DFT results

the reaction CO2* → CO* + O* on Mo(110) precovered with 10.7 O per nm², 1.12 nm² cell
functional: harmonic transition-state theory on rev-vdW-DF2
remark: this method missed its lab check on clean surfaces' barriers; the layer has a lower arrangement that the search missed; any barrier to entering the layer is left out
log10 of the reactive sticking probability at 300 °C, assuming no blocking by the layer: -0.9

beta-Ni$_3$Sb, r2SCAN structure
functional: r2SCAN + Boltzmann transport with a constant mean free path
remark: this method missed its lab check; the lattice has imaginary phonons at 295 K in one or more functionals; the bands' parts of the mean Hall coefficient nearly cancel, so unequal scattering could change even its sign
apparent Hall density at T = 295 K based on the magnitude of the average R$_H$: 46.0 ×10²² cm⁻³
Hall mobility per nm of mean free path at 295 K: 0.200 cm²/Vs

amorphous In-Ga-Zn-O (In:Ga:Zn = 5:1:3), Zn atom (with a share of the trapped electrons; neighbours O at 1.98, 2.06, 2.09 and 2.22 Å; nearest metal In at 2.55 Å; 2.3 Å from the defect) at an O vacancy holding one H (charge -1; as H on metal; the missing O was bonded to 2 In, 1 Ga and 1 Zn; nearest metals Ga at 2.0 Å, In at 2.2 Å, In at 2.2 Å, Zn at 2.3 Å and In at 3.4 Å)
functional: r2SCAN
remark: not checked against measurements; a learned potential made the glass; it may ionize in a larger cell; metals trap two of the electrons, and in HSE06 such forms are almost never as stable as charge +1; without the cell's charged background, about 0.2 eV higher per unit of positive charge; with the core hole its sign may differ
initial-state Zn 1s core-level shift (CLS) from the mean Zn binding energy in the defect-free film: 0.11 eV
defect-induced initial-state shift in the Zn 1s binding energy of the same atom: 0.08 eV

gas-phase elimination of atomic oxygen from Ta(O)H⁺ yielding TaH⁺
functional: ωB97M-V//ωB97X-D3(BJ)
remark: not checked against measurements; a ground state's spin is unsure
dissociation energy at 0 K: 7.39 eV

magnesia (MgO) in Fm$\bar{3}$m, in tension along [100], other stresses relaxed
functional: HSE06 on r2SCAN geometries
remark: the same calculation in r2SCAN missed its lab check; in r2SCAN an instability sets in before the peak
estimated ideal tensile strength σ$_{ideal}$ at the r2SCAN peak-stress strain: 16.3 GPa

amorphous Ta2O5 with 4.7 OH per nm², reaction C4H9S* → C4H8 + S* + H* at a full inhibitor layer of butanethiol (bound by BuSH + OH* → C4H9S* + H2O; 3.1 per nm²), 1.27 nm² cell
functional: transition-state theory on r2SCAN+rVV10
remark: this method missed its lab check on layers' densities and losses; one patch of a glass that a learned potential made; the slab has a lower form
activation energy of the forward reaction from the local Arrhenius slope at 250 °C: 1.80 eV
log10 of the forward pre-exponential factor (in s⁻¹) at 250 °C: 13.1
log10 of the forward rate constant in s⁻¹ at 250 °C: -4.2
log10 of the reverse rate constant in s⁻¹ at 250 °C: 8.0
Arrhenius-form activation energy for release of the gaseous product from the surface at 250 °C: 0.41 eV
log10(A$_{des}$ / s⁻¹) for the gaseous product at 250 °C: 16.3

Hf$_{0.5}$Zr$_{0.5}$O$_2$ (polar orthorhombic Pca2₁) doped with Gd on 6.25% of the cation sublattice and charge-balanced by vacancies on 1.56% of O sites, (001) film at -1% biaxial strain, one quasi-random Hf15Zr15Gd2O63 cell
functional: LDA
remark: not checked against measurements
orientationally averaged static dielectric constant, clamped cell: 22.4
clamped out-of-plane dielectric constant of the film (static): 24.3
mean optical dielectric constant: 5.27
clamped static relative permittivity along a (long axis): 19.4
κ along b (static, fixed strain): 23.6
static dielectric tensor component ε$_{33}$ at fixed strain, with 3 along the polar axis c: 24.3

perovskite modification of BaTiO$_3$, (001) film at +2% biaxial strain, space group Amm2, pseudocubic axes a ≤ b
functional: PBEsol on r2SCAN+rVV10 geometries
remark: this method missed its lab check
optical dielectric constant along the a axis: 5.51
high-frequency dielectric constant along b: 5.51
clamped-ion dielectric constant in the c direction: 6.13